r2SCAN+rVV10 run on SiH2Cl2 adsorbed on fluorinated β-Ga2O3(010), with 2.9 terminal F and 8.7 bridging F per nm², coverage 0.73 per nm², intact (remark: the surface is metastable, as it has a lower form; at best metastable, as a reacted form is lower in r2SCAN+rVV10) finished: adsorption-induced deformation energy of the surface = 0.68 eV, adsorbate preparation energy = 1.10 eV, adsorbate-surface interaction energy E_int at the adsorbed geometry = -2.68 eV, nonlocal correlation contribution to the adsorption energy (dispersion) = -0.37 eV, change in zero-point vibrational energy on adsorption = 0.05 eV, highest harmonic ν̃ of the adsorbate = 2274 cm-1
r2SCAN-D4//ωB97X-D3(BJ) run on gaseous MoO2Cl(OMe), name: chloro(methoxo)dioxomolybdenum (remark: not checked against measurements) finished: vertical ionization energy = 10.89 eV, adiabatic ionisation energy = 10.56 eV, vertical first electron affinity = 0.69 eV, EA_adiab = 1.72 eV, E(neutral) − E(anion) at the anion's equilibrium geometry = 2.37 eV
HSE06 run on wurtzite Al0.67Sc0.33N with Hf on 18.8% of the cation sites and compensating vacancies on 6.25% of the cation sites, stress-free, one quasi-random Al20Sc16Hf9N48 cell (remark: the same calculation in r2SCAN+rVV10 missed its lab check) finished: ε∞,⊥ = 5.25, electronic dielectric constant along [0001] = 5.74
LAK on r2SCAN geometries run on In-Ga-Zn oxide (amorphous, 1:1:4 metal atomic ratio), Zn atom (bonded to 4 O at 1.95 to 2.05 Å), defect-free, quenched sample 1 (remark: such values missed their lab check; a learned potential made the glass) finished: C_Q(⁶⁷Zn) = 19.1 MHz
rev-vdW-DF2 run on substitutional Ag at a lattice site 2.2 Å below the stepped Rh(211) surface (remark: this method missed its lab check on pure metals) finished: substitution energy E_sub (Ag on the Rh site, elemental solid reference states) = 0.96 eV, segregation energy relative to the equivalent site 4.5 Å below the surface (negative if this site is favored) = -0.19 eV
LAK run on Rh3Te8 (R-3), r2SCAN structure (remark: without dispersion, so weakly bound layers or chains may lie too far apart) finished: G/A (ballistic) across (0001) = 0.103 ×10¹⁵ S/m², G/A (ballistic) across (10-10) = 0.226 ×10¹⁵ S/m², G/A (ballistic) across (11-20) = 0.225 ×10¹⁵ S/m², G/A (ballistic) across (10-11) = 0.196 ×10¹⁵ S/m²
r²SCAN run on amorphous indium-zinc oxide (5:1 In:Zn), Zn atom (neighbours O at 1.98, 2.03, 2.03 and 2.09 Å; H at 1.85 Å; nearest metal Zn at 2.98 Å; 1.85 Å from the defect) at interstitial H (charge 0; as H on metal; nearest metals Zn at 1.9 Å, Zn at 2.8 Å, Zn at 3.0 Å, In at 3.0 Å and In at 3.1 Å) (remark: a learned potential made the glass; the isotropic part lacks core polarization; this form is never the stable one in HSE06) finished: ⁶⁷Zn Fermi contact coupling constant = -45.3 MHz, smallest-magnitude principal component of the zinc-67 hyperfine interaction = -36.4 MHz, principal value of A(⁶⁷Zn) with the second-largest magnitude = -43.5 MHz, largest-magnitude principal value of the ⁶⁷Zn hyperfine tensor = -56.1 MHz
ωB97M-V//ωB97X-D3(BJ) run on reaction SnH3(CF3)(g) + e⁻ → SnH3(g) + CF3⁺(g) + 2e⁻ (remark: not checked against measurements) finished: thermochemical threshold at 0 K = 11.81 eV
PBEsol+SOC + Landauer transport run on the fcc Ir(111) / 3.5 F atoms per nm² / fcc Ir(111) junction, listed from the bottom up, close-packed rows parallel, the two leads aligned (remark: the same calculation in r2SCAN missed its lab check on sharp joins of pure metals; an idealized interface) finished: RA product = 0.513 fΩ m², mean electron reflection probability = 48.1 %, ballistic Landauer conductance per unit area = 0.9388 ×10¹⁵ S/m²
rev-vdW-DF2 run on transfer of the cyclic ligand from Mo(cyclo[CCHCHCHCH])* to the Si-terminated Mo3Si(110) surface, leaving a bare Mo adatom (remark: this method missed its lab check; a much lower path may exist) finished: activation energy from the adsorbed reactant = 2.49 eV
PBE0-D3(BJ)//ωB97X-D3(BJ) run on gas-phase dissociative electron attachment e⁻ + nPrSH → CH3CH2CHSH⁻ + H, parent molecule: 1-propanethiol (remark: not checked against measurements) finished: thermochemical threshold at 0 K = 3.31 eV
HSE06 run on quartz (silicon dioxide) (P3221), interstitial palladium diffusion, path: the lowest for long-range travel along one line, charge +1 (remark: a rival form or path lies close; the supercell may bias an open shell's anisotropy; not checked against measurements) finished: minimum eigenvalue of ΔPij = Pij(saddle) − ⟨Pij(ground state)⟩, averaged over orientations, P being the elastic dipole tensor (positive for expansion) = -0.8 eV, second-largest eigenvalue of the migration dipole tensor P_sad − ⟨Pgs⟩, ground state averaged over its orientations, positive sign for dilation = 0.0 eV, ΔP_max, largest principal elastic dipole of the transition state after subtracting the orientation-averaged ground-state dipole (positive for dilatation of the crystal) = 3.6 eV
r2SCAN + T-matrix and Boltzmann transport run on 4H-SiC (P63mc), O on C's site, 4H polytype, hexagonal (h) C site, charge +2, no free-carrier scattering, 1e20 defects/cm³ (remark: this method missed its lab check on dopants that give free carriers; the defect's scattering is probably a little low) finished: average inverse phonon lifetime due to defects at 2 THz = 0.18 ns⁻¹, average inverse phonon lifetime due to defects at 3 THz = 1.2 ns⁻¹, average inverse phonon lifetime due to defects at 4 THz = 6.7 ns⁻¹, average inverse phonon lifetime due to defects at 6 THz = 220 ns⁻¹, average inverse phonon lifetime due to defects at 8 THz = 45 ns⁻¹, average inverse phonon lifetime due to defects at 12 THz = 54 ns⁻¹
LC-ωPBE-D3(BJ)/SMD//B3LYP-D4 run on rupture of the Ti–N linkage of TiF3-NH2, a molecular model of the oxidised titanium nitride surface, by the F⁻ anion in aqueous medium, 3 further explicit waters, etchant at 1 mol/L, a path on which the metal first binds the new group (remark: this method missed its lab check; the change with temperature is unreliable; the metal has fewer neighbors than in many solids, so may react far more easily than its film; the metal may hold too few waters; ωB97M-V's barriers on metals are below measured ones) finished: log10 of the Eyring rate constant per bond (s⁻¹) at 80 °C and 1 M etchant = 7.2
rev-vdW-DF2 run on decomposition of surface-bound SiH3Cl to surface-bound SiH2Cl and hydrogen adatom on Cu(111) finished: Si-H bond length in the transition state (breaking bond) = 1.93 Å, ν‡ (magnitude of the imaginary frequency, fixed slab) = 473 cm-1, q_ads(TS), net Bader charge = -0.16 e, zero-point energy contribution to the forward activation barrier = -0.05 eV
rev-vdW-DF2//r2SCAN+rVV10 run on amorphous TiO2 with 4.1 OH per 100 Å² of surface, reaction [C5H6N]* + Ru(tmm)(CO)3 → [C5H6N]Ru(tmm)(CO)2* + CO (Ru(tmm)(CO)3 = tricarbonyl(trimethylenemethane)ruthenium) at a full inhibitor layer of pyridine (bound by pyridine + H* → C5H6N*; 1.4 per nm²), less one molecule per cell,, 1.46 nm² cell (remark: not checked against measurements; a product has no bond to the surface, and might desorb; one patch of a glass that a learned potential made) finished: reaction energy from the separated reactants to the adsorbed products = 1.27 eV, reaction energy from the separated reactants to the separated products = 1.48 eV
HSE06 on r2SCAN geometries (VASP) run on Si (Fd-3m), interstitial Ni at the intrinsic stacking fault on (111), charge 0, relative to its lowest site in the bulk (remark: not checked against measurements) finished: relative energy of the site adjacent to 2 silicon atoms at a distance of 1.6 Å from the middle of the fault = -0.257 eV
optB88-vdW//rev-vdW-DF2 run on H2O adsorbed on N/Ti-terminated TiN(100) (remark: the same calculation in rev-vdW-DF2 missed its lab check) finished: adsorbate binding energy (negative = attractive) = -0.64 eV
rev-vdW-DF2 run on Na substituting for B in free-standing single-layer h-BN finished: most stable charge state for EF at midgap = 0.00 e
ωB97M-V//ωB97X-D3(BJ) run on fragmentation of gaseous SCl3⁺ to SCl2⁺ and a neutral Cl atom (remark: not checked against measurements) finished: dissociation energy D_0 = 2.23 eV
PBE0-D3(BJ) run on gas-phase reaction Ge(Me-amd)2 + H2O → Ge(OH)(Me-amd) + HMe-amd, Me-amd: N,N'-dimethylacetamidinato finished: imaginary frequency of the transition state (absolute value) = 83 cm-1, breaking O-H bond length in the transition state = 0.976 Å, breaking Ge-N bond length in the transition state = 2.666 Å, RTS(N-H) for bond formation = 1.883 Å, RTS(Ge-O) for bond formation = 3.063 Å
LDA run on anatase TiO2 co-doped with 2 P on Ti and 2 N on O sites per 8 formula units, lowest arrangement found, stress-free (remark: the same calculation in r2SCAN+rVV10 missed its lab check; the rutile cell is partly reconstructed; these methods wrongly put other TiO2 phases below rutile) finished: ΔE_tot w.r.t. the rutile-type phase = -74.7 meV per formula unit
ωB97M-V/SMD//B3LYP-D4 with no outer waters run on aqueous [Cu(CH3O3S)(H2O)5]⁺, octahedral, doublet, ligand bound by 1 sulfuryl O; ligand, in any protonation state: methanesulfonate finished: q_IAO(Cu) = 1.46 e, intrinsic atomic orbital charge on the methanesulfonate ligand = -0.76 e, mean IAO partial charge on the H₂O ligands = 0.06 e, highest IAO charge on any H atom = 0.441 e, integrated spin density on Cu = 0.80
ωB97M-V without VV10//ωB97X-D3(BJ) run on gaseous Al(CH2tBu)Cl2, name: dichloro(neopentyl)aluminium finished: molecular dipole moment = 2.76 D
r²SCAN run on charge-compensated La-doped tetragonal HfO2 (P42/nmc) with La on 12.5% of cation sites and vacancies on 3.12% of O sites, clamped to the polar phase's (001) plane at -2% biaxial strain, in its own lowest orientation, one quasi-random Hf28La4O62 cell (remark: the same calculation in r2SCAN+rVV10 missed its lab check; the tetragonal cell is distorted, and is tetragonal only on average) finished: mean static relative permittivity at constant strain = 29.9, zero-frequency relative permittivity along the film normal at constant strain, with the tetrad axis parallel to the normal = 20.5, lowest principal static κ at fixed strain = 20.4, second-largest principal static permittivity at constant strain = 27.9, maximum principal static dielectric constant, strain-clamped = 41.4
PBEsol on r2SCAN+rVV10 geometries run on unsupported 3-cation-layer Hf0.5Zr0.5O2 (101) slab cleaved from the tetragonal P42/nmc phase, indexed on a 3.6 × 3.6 × 5.2 Å cell, Hf and Zr in alternate planes, with 4 H2O taken up on each face per 45 Å² cell (remark: the same calculation in r2SCAN+rVV10 missed its lab check; it may have no barrier to the lower form; only metastable) finished: E_surf (mean of both faces, relative to the crystal and free H2O at 0 K) = -0.35 J/m2, [E(slab + n H2O) − E(bare slab) − n E(H2O)]/n = -1.094 eV
PBE0-D3(BJ)//ωB97X-D3(BJ) run on gas-phase dissociative electron attachment e⁻ + BH(NEtMe) → B(NEtMe) + H⁻ (remark: not checked against measurements) finished: thermochemical threshold at 0 K = 2.54 eV
LDA run on polar o-HfO2 with 6.25% of the cations replaced by Er and 1.56% of the O sites left vacant as compensation, (001) film at +2% biaxial strain, one quasi-random Hf30Er2O63 cell (remark: not checked against measurements) finished: mean static relative permittivity at constant strain = 23.0, out-of-plane static relative permittivity of the film, strain-clamped = 23.0, one third of the trace of the optical dielectric tensor = 5.09, static k value along the long a-axis at fixed strain = 20.3, ε22(0), electronic plus ionic, at fixed strain = 25.8, static relative permittivity εr along the polar c-axis at constant strain = 23.0
HSE06-D3(BJ)//r2SCAN+rVV10 run on amorphous Si3N4 with 4.3 NH2 and 4.3 NH per nm², MoCl5 adsorbed on a full inhibitor layer of 1,2,4-triazole (bound by triazole + NH2* → C2H2N3* + NH3; 3.4 per nm²), 1.16 nm² cell (remark: not checked against measurements; one patch of a glass that a learned potential made; the slab has a lower form) finished: E_ads of the molecule (negative = bound) = -1.56 eV
RPBE//rev-vdW-DF2 run on *CH2C(CH)C(CH2)CH2 → *CH2C(C)C(CH2)CH2 + *H on RuAl(100) (Al-terminated) (remark: not checked against measurements) finished: energy change of the surface reaction, each species adsorbed on its own = 0.83 eV
RPBE//r2SCAN+rVV10 run on Si0.5Ge0.5(100)-(2×1), with one H on each dimer atom, etch step (*Ge)Si(OH)3 + H2O(g) → *GeH + Si(OH)4(g) (H2O breaking the last Si-Ge back bond; once the site has reacted with 2 H2O), at the Si that starts bonded to O at 1.63, O at 1.64, O at 1.64 and Ge at 2.39 Å, whose 2.39 Å bond breaks, 1.22 nm² cell (remark: not checked against measurements; one random arrangement of the alloy) finished: reactant adsorption energy (negative if bound) = -0.16 eV
rev-vdW-DF2 run on solid Ti(C8H13O3)2(OiPr)2 (C8H13O3 has SMILES CC([O-])=CC(=O)OC(C)(C)C), molecular crystal, space group C2/c, 2 formula units per primitive cell, hypothetical packing copied from the Zr analogue, an ordered model of a disordered crystal (remark: this method missed its lab check on differences between like compounds; this functional's sublimation energies depend on the pseudopotentials) finished: sublimation energy excluding zero-point and thermal contributions = 129.8 kJ mol⁻¹, heat of sublimation at 298 K (approximated as static energy − 2RT) = 124.9 kJ mol⁻¹, rigid-molecule static sublimation energy (in-crystal molecular geometry) = 150.5 kJ mol⁻¹, ΔE_intra (crystal conformation → relaxed gas-phase conformation) = -20.7 kJ mol⁻¹